Calculated properties

## CsRbKTe3 in Amm2
DD-r2SCANH with spin-orbit coupling results
theoretical band-gap energy: 1.7 eV